DFT results

Ag$_4$Cl$_3$Br in I$\bar{4}$2m, ε = +1.5% along [001], all other strain components zero by r2SCAN-L -> computed direct gap E$_g$,dir 1.442 eV
MgZn$_3$S$_2$Te$_2$ in C2, ε = +1.6% along [100], all other strain components zero by GW (G0W0 from r2SCAN) -> computed direct gap E$_g$,dir 2.911 eV
Mg2Zn3O5 in R3m by HSE06 hybrid DFT -> computed direct gap E$_g$,dir 3.000 eV [measured: Zn0.6Mg0.4O (alloy, wurtzite, P63mc): optical gap = 4.35 eV (film, 298 K, direct-gap plot, excitonic edge, barrier layer, optical transmittance)]
Mg$_2$PbHg$_3$Se$_3$Te$_3$ in Cm by GGA-PBEsol -> computed direct gap E$_g$,dir 0.504 eV
SiF$_4$ in I$\bar{4}$3m, P = 2 GPa by rVV10 -> computed direct gap E$_g$,dir 8.257 eV
CaSnSe2 in R-3m by r2SCAN0 -> computed direct gap E$_g$,dir 2.230 eV
AgGaS2 in Cc, on the lattice of AuGaS2 by rSCAN -> computed direct gap E$_g$,dir 1.561 eV [measured: unstrained AgGaS2 (I-42d): band gap = 2.7 eV]
NaO in P4$_2$/mnm by DD-RSH-CAM -> computed direct gap E$_g$,dir 7.008 eV, median photon energy hν for optical transitions 13.47 eV
Fr2TlInCl6 in Fm-3m by HSE06 hybrid DFT -> computed direct gap E$_g$,dir 4.295 eV, hole effective mass m$_h$* harmonically averaged over directions 0.666 mₑ
RbNaMgO$_2$ in C2/c by evGW0@r2SCAN -> computed direct gap E$_g$,dir 5.374 eV
RbBa$_2$TaO$_5$ in Immm by HSE06 hybrid DFT -> computed direct gap E$_g$,dir 4.828 eV
wurtzite-derived Mg$_2$PN$_3$, uniaxial strain ∥ [001]: -1% by BLYP -> computed direct gap E$_g$,dir 4.510 eV
SrCaMgS$_3$ in C2/c by r2SCAN+SOC -> computed direct gap E$_g$,dir 3.552 eV
Sc2AlN3 in I4/mmm, -1% biaxial strain in the (001) plane by HSE06 hybrid DFT -> computed direct gap E$_g$,dir 1.445 eV, total energy per atom referenced to zero strain 3.052 meV per atom, average in-plane stress (σ$_{xx}$ + σ$_{yy}$)/2 (tensile > 0) -4.559 GPa
BaCa$_4$Te$_5$ in C2/m, (001) biaxial strain, ε = -3% by GGA-PBEsol -> computed direct gap E$_g$,dir 1.794 eV
In$_3$AlAs$_3$Sb in Pmm2 by HSE06 hybrid DFT -> computed direct gap E$_g$,dir 0.694 eV, hole effective mass m$_h$* harmonically averaged over directions 0.110 mₑ, Hill shear modulus 30.84 GPa, Young's modulus (Voigt–Reuss–Hill average) 78.52 GPa, ν$_H$ 0.273, empirically estimated Vickers hardness 4.656 GPa